* Sc3Si5 on CdZnTe2(001): r²SCAN specific interface energy γ$_{i}$ -0.14 J/m²
* K/AlP(110) contact: r²SCAN specific interface energy γ$_{i}$ 0.38 J/m²
* NbIr on ZnO(10-10): r²SCAN specific interface energy γ$_{i}$ 0.43 J/m²
* Y3Ge5 on InGaAs2(110): r²SCAN specific interface energy γ$_{i}$ -0.19 J/m²
* RhSb on CdSe(000-1): r²SCAN specific interface energy γ$_{i}$ 0.82 J/m²
* W$_{2}$B/AlGaSb$_{2}$(001) contact: r²SCAN specific interface energy γ$_{i}$ 1.75 J/m²
* V/AlAs(110) contact: r²SCAN specific interface energy γ$_{i}$ 0.62 J/m²
* Cu$_{2}$As/GaN(000-1) contact: r²SCAN specific interface energy γ$_{i}$ 1.23 J/m²
* NiGe/Ge(111) contact: r²SCAN specific interface energy γ$_{i}$ 1.05 J/m²
* Au$_{3}$In/4H-SiC(000-1) contact: r²SCAN specific interface energy γ$_{i}$ 1.39 J/m²
* ZrC/Si(100) contact: r²SCAN specific interface energy γ$_{i}$ 1.20 J/m²
* RhBi/diamond(111) contact: r²SCAN specific interface energy γ$_{i}$ 3.66 J/m²
* LaSe on AlGaN2(0001): r²SCAN specific interface energy γ$_{i}$ 1.22 J/m²
* Y$_{5}$Si$_{3}$/Si(111) contact, with interfacial Cl: r²SCAN specific interface energy γ$_{i}$ -0.50 J/m²
* YAs on InAlAs2(001): r²SCAN specific interface energy γ$_{i}$ 1.12 J/m²
* V$_{5}$Si$_{3}$/Si(110) contact, with interfacial Ba: r²SCAN specific interface energy γ$_{i}$ 1.45 J/m²
* Ni$_{3}$B/c-BN(110) contact: r²SCAN specific interface energy γ$_{i}$ 4.14 J/m²
* LuSi on Si(111), with segregated Ca: r²SCAN specific interface energy γ$_{i}$ 0.52 J/m²
* CrB/H-terminated diamond(110) contact: r²SCAN specific interface energy γ$_{i}$ 2.75 J/m²
* IrSn$_{2}$/Si(111) contact: r²SCAN specific interface energy γ$_{i}$ 0.38 J/m²
* Ti$_{3}$Rh$_{5}$/GaN(0001) contact: r²SCAN specific interface energy γ$_{i}$ 2.08 J/m²
* La$_{5}$Si$_{3}$/Si(100) contact, with interfacial Sc: r²SCAN specific interface energy γ$_{i}$ -0.10 J/m²
* ErAs/diamond(111) contact: r²SCAN specific interface energy γ$_{i}$ 3.29 J/m²
* Al/AlN(0001) contact: r²SCAN specific interface energy γ$_{i}$ 1.55 J/m²